Computed values

## HfSi on Si(001), with segregated Se
r²SCAN with HSE06 band edges results
remark: this method failed its lab check
n-type Schottky barrier height: 0.40 eV
p-type Schottky barrier height: 0.72 eV

## interface between a-P<sub>0.5</sub>Ti<sub>0.5</sub>O<sub>1.93</sub>N<sub>0.21</sub> and gallium nitride
dielectric-dependent PBE0 results
remark: a learned potential made the glass
computed band-gap energy of the gate insulator: 5.542 eV

## gallium arsenide/AlAsSb (Sb content 25%) interface, strained to GaAs (001)
HSE06 + spin-orbit coupling results
electron barrier from GaAs into AlAs<sub>0.75</sub>Sb<sub>0.25</sub>: 0.014 eV
hole barrier from GaAs into AlAs<sub>0.75</sub>Sb<sub>0.25</sub>: 0.087 eV
computed band gap E<sub>g</sub> of GaAs: 1.304 eV
computed band gap E<sub>g</sub> of AlAs<sub>0.75</sub>Sb<sub>0.25</sub>: 1.406 eV

## interface between a-Nb<sub>0.8</sub>Mg<sub>0.2</sub>O<sub>1.89</sub>N<sub>0.21</sub> and 4H-SiC
r²SCAN with hybrid band edges results
remark: a learned potential made the glass; this method failed a lab check: barrier for electrons
conduction-edge offset (barrier for electrons): -0.226 eV

## I4<sub>1</sub>/a barium molybdate (001)/Cmc2<sub>1</sub> strontium bismuth tantalate (100) interface
r²SCAN+rVV10 results
shortest nearest-neighbor distance across the interface: 2.38 angstrom
dipole potential step across the interface: -1.18 eV

## Rh in the W matrix (T = 500 K)
DFT (r2SCAN) results
intergranular segregation free energy: -1.695 eV
ΔE<sub>seg</sub> (deepest site): -2.209 eV
solute relaxation volume: -1.604 Å³

## Fm-3m scandium antimonide (100)/Pnma titanium monoboride (001) interface
r²SCAN+rVV10 results
work of separation (WoS): 2.62 J m-2
shortest nearest-neighbor distance across the interface: 2.36 angstrom
contact potential difference: 0.48 eV

## R-3m diyttrium carbide (10-14)/R-3c scandium borate (10-14) contact
r²SCAN+rVV10 with HSE06 band edges results
remark: this method failed a lab check: a barrier's change between two metals on one substrate
n-type Schottky barrier height: 1.11 eV
p-type Schottky barrier height: 5.21 eV